Computed values

formula, case, theory, remark, result
"β-Si3N4(0001) with mixed OH/NH termination (6.0 and 6.0 groups per nm², respectively)", "reaction O-H* + MoCl5 → O-MoCl4* + HCl, 1.50 nm² cell, gas at 10 Pa", transition-state theory on HSE06-D3(BJ)//r2SCAN+rVV10, r2SCAN+rVV10 missed its lab check on sticking probabilities; a higher saddle may lie on the way; includes a surface proton's move; the slab has a lower form, "log₁₀ of the net reaction rate per surface site (s⁻¹) at 150 °C, side reactions ignored -6.4; log₁₀ of the net reaction rate per surface site (s⁻¹) at 250 °C, side reactions ignored -2.7; log₁₀ of the net reaction rate per surface site (s⁻¹) at 350 °C, side reactions ignored -0.7; log₁₀ of the net reaction rate per surface site (s⁻¹) at 450 °C, side reactions ignored -0.5"
"methylated amorphous SiO2 (a model of SiOCH), with 2.8 Si-CH3 and 1.4 OH per nm²", "reaction O-H* + HfCl4 → O-HfCl3* + HCl, 1.45 nm² cell, gas at 10 Pa", transition-state theory on HSE06-D3(BJ)//r2SCAN+rVV10, r2SCAN+rVV10 missed its lab check on sticking probabilities; one patch of a glass that a learned potential made; the slab may have a lower form, "log₁₀ of the net reaction rate per surface site (s⁻¹) at 150 °C, side reactions ignored 4.1; log₁₀ of the net reaction rate per surface site (s⁻¹) at 250 °C, side reactions ignored 3.6; log₁₀ of the net reaction rate per surface site (s⁻¹) at 350 °C, side reactions ignored 3.1; log₁₀ of the net reaction rate per surface site (s⁻¹) at 450 °C, side reactions ignored 2.6"
amorphous Al2O3 surface with an OH density of 7.2 nm⁻², "reaction [C6H4N3]* + Mo(CO)6 → [C6H4N3]Mo(CO)5* + CO at a full inhibitor layer of benzotriazole (bound by benzotriazole + OH* → C6H4N3* + H2O; 3.6 per nm²), less one molecule per cell,, 1.11 nm² cell, gas at 10 Pa", transition-state theory on optB88-vdW//r2SCAN+rVV10, not checked against measurements; an unconfirmed saddle; one patch of a glass that a learned potential made; the slab has a lower form; with estimated vibrations, "log₁₀ of the net reaction rate per surface site (s⁻¹) at 150 °C, side reactions ignored -7.2; log₁₀ of the net reaction rate per surface site (s⁻¹) at 250 °C, side reactions ignored -5.9; log₁₀ of the net reaction rate per surface site (s⁻¹) at 350 °C, side reactions ignored -4.9"
amorphous WO3 with 4.1 OH per nm² (a model of tungsten's native oxide), "reaction O-H* + Ru(EtCp)2 → O-Ru(EtCp)* + EtCpH (Ru(EtCp)2 = bis(ethylcyclopentadienyl)ruthenium) at a full inhibitor layer of (dimethylamino)trimethylsilane (bound by SiMe3(NMe2) + H* → SiC3H9* + C2H7N; 2.7 per nm²), less one molecule per cell,, 1.46 nm² cell, gas at 10 Pa", transition-state theory on optB88-vdW//r2SCAN+rVV10, not checked against measurements; no saddle was found; one patch of a glass that a learned potential made; the products lie above the transition state; with estimated vibrations, "log₁₀ of the net reaction rate per surface site (s⁻¹) at 150 °C, side reactions ignored -20.9; log₁₀ of the net reaction rate per surface site (s⁻¹) at 250 °C, side reactions ignored -17.2; log₁₀ of the net reaction rate per surface site (s⁻¹) at 350 °C, side reactions ignored -14.7"
amorphous HfO2 with 6.7 OH per nm², "reaction C3H9OSi* + H* → C3H10OSi at a full inhibitor layer of methoxytrimethylsilane (bound by SiMe3(OMe) + H* → SiC3H9* + CH4O; 2.5 per nm²), 1.19 nm² cell", transition-state theory on rev-vdW-DF2//r2SCAN+rVV10, r2SCAN+rVV10 missed its lab check on layers' densities and losses; one patch of a glass that a learned potential made, "log₁₀ of the net reaction rate per surface site (s⁻¹) at 150 °C, side reactions ignored -4.7; log₁₀ of the net reaction rate per surface site (s⁻¹) at 250 °C, side reactions ignored -0.3; log₁₀ of the net reaction rate per surface site (s⁻¹) at 350 °C, side reactions ignored 2.6; log₁₀ of the net reaction rate per surface site (s⁻¹) at 450 °C, side reactions ignored 4.7"
"Ru (0001), bare", "reaction HfCp(OMe)3 → C8H13HfO3* + H* (by C-H scission; HfCp(OMe)3 = (cyclopentadienyl)trimethoxohafnium) at a full inhibitor layer of acetic acid (bound by AcOH → C2H3O2* + ½ H2; 7.6 per nm²), less one molecule per cell,, 1.57 nm² cell, gas at 10 Pa", transition-state theory on r2SCAN+rVV10, not checked against measurements; assumes that the H is carried off; with estimated vibrations, "log₁₀ of the net reaction rate per surface site (s⁻¹) at 150 °C, side reactions ignored -12.7; log₁₀ of the net reaction rate per surface site (s⁻¹) at 250 °C, side reactions ignored -11.5; log₁₀ of the net reaction rate per surface site (s⁻¹) at 350 °C, side reactions ignored -10.6"
"W (110), bare", "reaction HfCp(NMe2)3 → C11H22HfN3* + H* (by C-H scission; HfCp(NMe2)3 = (cyclopentadienyl)tris(dimethylamido)hafnium) at a full inhibitor layer of 3-hexyne (bound by hexyne → C6H9* + ½ H2; 3.4 per nm²), 1.48 nm² cell, gas at 10 Pa", transition-state theory on optB88-vdW//r2SCAN+rVV10, "not checked against measurements; a product has no bond to the surface, and might desorb; assumes that the H is carried off; with estimated vibrations", "log₁₀ of the net reaction rate per surface site (s⁻¹) at 150 °C, side reactions ignored -27.7; log₁₀ of the net reaction rate per surface site (s⁻¹) at 250 °C, side reactions ignored -23.7; log₁₀ of the net reaction rate per surface site (s⁻¹) at 350 °C, side reactions ignored -21.0"
pristine TiN(100), "reaction C5H13O2Si* + H2 → C5H14O2Si + H* at a full inhibitor layer of trimethoxy(propyl)silane (bound by Si(nPr)(OMe)3 → SiC5H13O2* + CH3O*; 1.7 per nm²), 1.78 nm² cell, gas at 10 Pa", transition-state theory on r2SCAN+rVV10, this method missed its lab check on layers' densities and losses; a higher saddle may lie on the way, "log₁₀ of the net reaction rate per surface site (s⁻¹) at 150 °C, side reactions ignored -16.2; log₁₀ of the net reaction rate per surface site (s⁻¹) at 250 °C, side reactions ignored -11.9; log₁₀ of the net reaction rate per surface site (s⁻¹) at 350 °C, side reactions ignored -9.3; log₁₀ of the net reaction rate per surface site (s⁻¹) at 450 °C, side reactions ignored -7.4"
"Cu (111), bare", "reaction Hf(NO3)4 → HfN4O12* (with its ring open) at a full inhibitor layer of aniline (bound by aniline → C6H6N* + ½ H2; 5.4 per nm²), less one molecule per cell,, 1.48 nm² cell, gas at 10 Pa", transition-state theory on optB88-vdW//r2SCAN+rVV10, "not checked against measurements; from a constrained structure, not a true saddle; the product can fall back, so it assumes a further step that takes 1 s; the top may be a constrained point on the way into the layer; with estimated vibrations", "log₁₀ of the net reaction rate per surface site (s⁻¹) at 150 °C, side reactions ignored -17.6; log₁₀ of the net reaction rate per surface site (s⁻¹) at 250 °C, side reactions ignored -14.4; log₁₀ of the net reaction rate per surface site (s⁻¹) at 350 °C, side reactions ignored -12.1"
"Mo (110), bare", "reaction MoO2Cl2 → MoOCl2* + O* at a full inhibitor layer of trichloro(propyl)silane (bound by Si(nPr)Cl3 → SiC3H7* + 3 Cl*; 2.0 per nm²), 1.54 nm² cell, gas at 10 Pa", transition-state theory on r2SCAN+rVV10, "not checked against measurements; the inhibitors move aside, over an unknown barrier; the product can fall back, so it assumes a further step that takes 1 s; with estimated vibrations", "log₁₀ of the net reaction rate per surface site (s⁻¹) at 250 °C, side reactions ignored 0.9; log₁₀ of the net reaction rate per surface site (s⁻¹) at 400 °C, side reactions ignored -2.5; log₁₀ of the net reaction rate per surface site (s⁻¹) at 550 °C, side reactions ignored -4.6"
"Pt (111), bare", "reaction Hf(NEtMe)4 → Hf(NEtMe)3* + NEtMe* (Hf(NEtMe)4 = tetrakis(ethylmethylamido)hafnium), 1.07 nm² cell, gas at 10 Pa", transition-state theory on r2SCAN+rVV10, "this method missed its lab check on sticking probabilities; crowded by its periodic images; its electronic state is in doubt; the product can fall back, so it assumes a further step that takes 1 s; the saddle may be that of another motion", "log₁₀ of the net reaction rate per surface site (s⁻¹) at 150 °C, side reactions ignored -0.7; log₁₀ of the net reaction rate per surface site (s⁻¹) at 250 °C, side reactions ignored -0.4; log₁₀ of the net reaction rate per surface site (s⁻¹) at 350 °C, side reactions ignored -0.2; log₁₀ of the net reaction rate per surface site (s⁻¹) at 450 °C, side reactions ignored -0.1"
"hydroxylated monoclinic ZrO2(-111), with 4.5 bridging OH per nm²", "reaction Ru(tmm)(CO)3 → Ru(tmm)(CO)2* + CO (Ru(tmm)(CO)3 = tricarbonyl(trimethylenemethane)ruthenium) at a full inhibitor layer of 3-hexyne (bound by hexyne + H* → C6H11*; 3.0 per nm²), 1.33 nm² cell, gas at 10 Pa", transition-state theory on r2SCAN+rVV10, "not checked against measurements; from a constrained structure, not a true saddle; the final products' energy is unknown; with estimated vibrations", "log₁₀ of the net reaction rate per surface site (s⁻¹) at 150 °C, side reactions ignored -47.3; log₁₀ of the net reaction rate per surface site (s⁻¹) at 250 °C, side reactions ignored -38.4; log₁₀ of the net reaction rate per surface site (s⁻¹) at 350 °C, side reactions ignored -32.4"